DFT results

formula; symmetry; case; method; remark; result; expt.
GaCs3F6; R-3; Cl atom occupying a F lattice site, substitution level 1/24; DFT-r2SCAN; -; "calculated width of the largest electronic gap close to EF 6.215 eV; calculated energy of the lowest unoccupied state relative to the highest occupied state 6.215 eV"; -
KAlSiO4; I-4; Pb substituting for Al, 1 in 4; DFT-PBEsol; -; "calculated width of the largest electronic gap close to EF 3.275 eV; calculated energy of the lowest unoccupied state relative to the highest occupied state 0.288 eV"; -
CdScCsCl6; P312; neutral native Cd interstitial, 27-site supercell; DFT-HSE06; -; "calculated width of the largest electronic gap close to EF 2.609 eV; calculated energy of the lowest unoccupied state relative to the highest occupied state 2.433 eV"; -
Bi2Ge3O9; P63/m; W substituting for Bi, 1 in 4; sX-LDA; doubtful; calculated width of the largest electronic gap close to EF 2.176 eV; -
Ge11C; C2; -; DFT-HSE06; -; "calculated width of the largest electronic gap close to EF 0.542 eV; calculated energy of the lowest unoccupied state relative to the highest occupied state 0.542 eV"; -
pyrite-type SiN2; -; Bi atom occupying a Si lattice site, substitution level 1/16; DFT-HSE06; -; "calculated width of the largest electronic gap close to EF 2.265 eV; calculated energy of the lowest unoccupied state relative to the highest occupied state 0.857 eV; cell spin magnetic moment 1 Bohr magnetons; largest local magnetic moment (spin contribution) 0.159 Bohr magnetons"; -
SrSc2TiO6; Pmn21; K substituting for Sr, 1 in 4; HSEsol; -; "calculated width of the largest electronic gap close to EF 2.823 eV; calculated energy of the lowest unoccupied state relative to the highest occupied state 1.941 eV; cell spin magnetic moment 1 Bohr magnetons; largest local magnetic moment (spin contribution) 0.740 Bohr magnetons"; -
Al2InBP4; Pm; neutral In-on-B antisite defect, 32-site supercell; TASK; -; "calculated width of the largest electronic gap close to EF 1.536 eV; calculated energy of the lowest unoccupied state relative to the highest occupied state 1.536 eV"; -
double perovskite Sr2AlTaO6; Fm-3m; -; DFT-HSE06; -; "calculated width of the largest electronic gap close to EF 5.194 eV; calculated energy of the lowest unoccupied state relative to the highest occupied state 5.194 eV"; -
GeSi4C5; C2; neutral interstitial Li, 40-site supercell; DFT-HSE06; -; "calculated width of the largest electronic gap close to EF 1.229 eV; calculated energy of the lowest unoccupied state relative to the highest occupied state 0.000 eV"; -
AgAsO3; R-3; neutral native As interstitial, 30-site supercell; DFT-HSE06; -; "calculated width of the largest electronic gap close to EF 2.607 eV; calculated energy of the lowest unoccupied state relative to the highest occupied state 0.000 eV"; -
InNH5OF4; P-1; -; GW (G₀W₀@r2SCAN); -; "calculated width of the largest electronic gap close to EF 8.655 eV; calculated energy of the lowest unoccupied state relative to the highest occupied state 8.655 eV"; -
Ag2ZnSiO4; Pc; Ni substituting for Si, 1 in 4; DFT-HSE06; -; "calculated width of the largest electronic gap close to EF 1.194 eV; calculated energy of the lowest unoccupied state relative to the highest occupied state 0.534 eV; cell spin magnetic moment 4 Bohr magnetons; largest local magnetic moment (spin contribution) 2.055 Bohr magnetons"; -
SnSrLi2Se4; I-42m; -; rev-vdW-DF2; -; "calculated width of the largest electronic gap close to EF 1.664 eV; calculated energy of the lowest unoccupied state relative to the highest occupied state 1.664 eV"; -
zinc-blende MgSe; F-43m; Cl atom occupying a Se lattice site, substitution level 1/27; DFT-PBEsol; -; "calculated width of the largest electronic gap close to EF 2.403 eV; calculated energy of the lowest unoccupied state relative to the highest occupied state 0.000 eV"; undoped MgSe (zinc blende, F-43m): band gap = 4.05 eV (300 K)
tetragonal TiPbO3; -; -; PBE0-1/3; -; "calculated width of the largest electronic gap close to EF 4.603 eV; calculated energy of the lowest unoccupied state relative to the highest occupied state 4.603 eV"; -